Simulation summary

A (010) slab of Ta$_4$V (Fmmm, orthorhombic) (6.9 Å thin film) was studied in DFT (PBE), where its work function equals 4.32 eV.
A (100) slab of PdNiGe$_2$ (Pmn2$_1$, orthorhombic) (5.3 Å thin film) was studied in r2SCAN meta-GGA, where its work function equals 4.48 eV.
A (001) slab of Ta$_4$N$_5$ (I4/m, tetragonal) (8.6 Å thin film) was studied in DFT (PBE), where its work function equals 3.08 eV.
A (10$\bar{1}$0) slab of Mo$_3$CrN$_4$ (P$\bar{3}$m1, trigonal) (12.2 Å thin film) was studied in RPBE (remark: doubtful), where its work function equals 4.39 eV.